Simulation summary

Task: estimate the r2SCAN+rVV10 result for the reaction Hf(OiPr)4 → C12H27HfO4* + H* (by C-H scission; Hf(OiPr)4 = tetraisopropoxohafnium) on bare Pt(111) (1.67 nm² cell) (remark: its electronic state is in doubt).
Answer: net Bader charge of the reacting Pt atom at the TS -0.02 e, net Bader charge of the reacting C atom at the TS 0.81 e and net Bader charge of the reacting H atom at the TS -0.03 e